Task: estimate the AM05 result for a neutral In vacancy (next to 4 P) in In6P4SbAs (C222) (24-atom cell, from the pure elements) (remark: doubtful: it includes the strain energy of another functional's geometry).
Answer: formation energy E_f 3.9 eV

Task: estimate the WC result for neutral Li on the Ta site (Li_Ta) in rhombohedral Li₂TaNbO₆ (R3) (40-atom cell, from the pure elements) (remark: doubtful: it includes the strain energy of another functional's geometry).
Answer: formation energy E_f 13.7 eV

Task: estimate the PBE+D3(BJ) result for a neutral S vacancy (site 1 of 3) in W4Se5S3 (Cm) (24-atom cell, from the pure elements).
Answer: formation energy E_f 3.6 eV

Q: What does LDA give for a neutral H interstitial (Hᵢ) in NiAs-type NiBi (32-atom cell, Ni-rich) (remark: doubtful: it includes the strain energy of another functional's geometry)?
A: The formation energy E_f is -0.1 eV.

Task: estimate the LDA result for neutral interstitial Li (Liᵢ) in orthorhombic LiGe₂N₃ (Cmc2₁) (36-atom cell, from the pure elements) (remark: doubtful: it includes the strain energy of another functional's geometry).
Answer: formation energy E_f 1.8 eV

Q: What does PBE give for a neutral W vacancy in WMoS3Se (P3m1) (24-atom cell, from the pure elements) (remark: doubtful: it includes the strain energy of another functional's geometry)?
A: The formation energy E_f is 6.1 eV.

Task: estimate the PBE result for a neutral missing Ru atom (v_Ru) in monoclinic RuNiSi₂ (P2₁) (32-atom cell, from the pure elements) (remark: doubtful: it includes the strain energy of another functional's geometry).
Answer: formation energy E_f 2.0 eV

Q: What does PET-OMat-S (machine-learned potential) give for neutral Mg on the Na site (Mg_Na) in tetragonal NaMgAs (P4/nmm) (under -2.4% of biaxial strain in the (001) plane, 24-atom cell, from the pure elements)?
A: The formation energy E_f is 1.0 eV.

Q: What does MACE-MPA-0 (machine-learned potential) give for a neutral missing As atom (v_As) (next to 4 In) in trigonal GaInAsSb (P3m1) (36-atom cell, from the pure elements)?
A: The formation energy E_f is 1.7 eV.

Q: What does SevenNet-l3i5 (machine-learned potential) give for a neutral H interstitial (Hᵢ) in MAX-phase Ti₂AlN (32-atom cell, from the pure elements)?
A: The formation energy E_f is 0.1 eV.

Task: estimate the PBE result for a neutral missing Mg atom (v_Mg) in rhombohedral MgPt₂In₃ (R3m) (24-atom cell, from the pure elements).
Answer: formation energy E_f 2.0 eV

Q: What does r2SCAN give for a neutral C interstitial (Cᵢ) in orthorhombic Y₂Ni₈GaAl (Cmmm) (36-atom cell, from the pure elements) (remark: doubtful: it includes the strain energy of another functional's geometry)?
A: The formation energy E_f is 1.7 eV.

Q: What does r2SCAN give for neutral interstitial Ge (Geᵢ) in simple cubic Ge (Pm3̄m) (32-atom cell, from the pure elements)?
A: The formation energy E_f is 1.0 eV.

Q: What does PBEsol give for neutral Pb on the Zr site (Pb_Zr) in a sheet of PbZrS₂F₂ (24-atom cell, from the pure elements)?
A: The formation energy E_f is 5.9 eV.

Q: What does PET-OMat-S (machine-learned potential) give for a neutral missing C atom (v_C) (next to 1 Nb, 4 Ta and 1 Ti) in tetragonal TiTaNbC₃ (I4mm) (30-atom cell, from the pure elements)?
A: The formation energy E_f is 0.5 eV.

Task: estimate the PBE result for a neutral missing Ga atom (v_Ga) in rhombohedral InGaAl₂O₆ (R3) (40-atom cell, from the pure elements).
Answer: formation energy E_f 8.6 eV

Task: estimate the rev-vdW-DF2 result for a neutral Mo vacancy in WMoS2Te2 (P-6m2) (24-atom cell, from the pure elements).
Answer: formation energy E_f 2.5 eV

Q: What does PET-OMAD-S (machine-learned potential) give for a neutral missing Na atom (v_Na) (site 2 of 2) in β-NaS (P6₃/mmc) (32-atom cell, S-rich)?
A: The formation energy E_f is 0.4 eV.

Task: estimate the PBE result for a neutral Ge vacancy (site 1 of 2) in HfZrGe2O8 (I-4) (24-atom cell, from the pure elements).
Answer: formation energy E_f 10.4 eV

Q: What does PBE give for a neutral missing O atom (v_O) (site 2 of 8) in monoclinic Hf₂ZrTiO₈ (Pm) (24-atom cell, from the pure elements) (remark: doubtful)?
A: The formation energy E_f is 6.5 eV.

Q: What does PBE+D3(BJ) give for neutral S on the Sb site (S_Sb) in rhombohedral Sb₂S₃ (R3̄m) (under +1.5% of biaxial strain in the (0001) plane, 35-atom cell, S-rich)?
A: The formation energy E_f is 1.2 eV.

Q: What does MACE-MPA-0 (machine-learned potential) give for a neutral missing O atom (v_O) (next to 1 Ge) in monoclinic HfGeZrTiO₈ (C2) (24-atom cell, from the pure elements)?
A: The formation energy E_f is 4.0 eV.

Q: What does PBEsol give for a neutral missing In atom (v_In) in tetragonal Ag₂InGaS₄ (I4̄) (32-atom cell, from the pure elements) (remark: doubtful: it includes the strain energy of another functional's geometry)?
A: The formation energy E_f is 4.3 eV.

Task: estimate the PBEsol result for a neutral B vacancy in GaBBi2 (P3m1) (36-atom cell, from the pure elements) (remark: doubtful: it includes the strain energy of another functional's geometry).
Answer: formation energy E_f -2.3 eV

Task: estimate the PBE+D3(BJ) result for a neutral H interstitial (Hᵢ) in alpha-LiGaO₂ (28-atom cell, from the pure elements) (remark: doubtful: it includes the strain energy of another functional's geometry).
Answer: formation energy E_f 3.3 eV

Task: estimate the PBEsol result for a neutral missing N atom (v_N) (next to 3 Hf and 3 Ti) in trigonal HfZrTiN₃ (P3m1) (24-atom cell, from the pure elements).
Answer: formation energy E_f 3.3 eV

Task: estimate the PBE+D4 result for a neutral O vacancy in BiCuSeO (P4/nmm) (32-atom cell, from the pure elements) (remark: doubtful: it includes the strain energy of another functional's geometry).
Answer: formation energy E_f 3.4 eV

Task: estimate the LDA result for a neutral missing W atom (v_W) in tetragonal WSi₂ (under -0.5% of biaxial strain in the (001) plane, 27-atom cell, W-rich) (remark: doubtful: it includes the strain energy of another functional's geometry).
Answer: formation energy E_f 3.4 eV

Q: What does PBE give for a neutral missing O atom (v_O) (next to 2 Sc) in orthorhombic ScPb₂NbO₆ (Amm2) (30-atom cell, from the pure elements)?
A: The formation energy E_f is 4.7 eV.

Q: What does SevenNet-0+D3(BJ) (machine-learned potential) give for a neutral missing O atom (v_O) in low cristobalite (SiO₂) (24-atom cell, Si-rich)?
A: The formation energy E_f is 1.1 eV.

Task: estimate the PBEsol result for a neutral missing Cu atom (v_Cu) in tetragonal SnCuPF (P4/mmm) (32-atom cell, from the pure elements) (remark: doubtful: it includes the strain energy of another functional's geometry).
Answer: formation energy E_f -0.2 eV

Q: What does PBEsol give for a neutral Zn vacancy in LiRuZn2 (Fm-3m) (32-atom cell, from the pure elements) (remark: doubtful: it includes the strain energy of another functional's geometry)?
A: The formation energy E_f is 2.6 eV.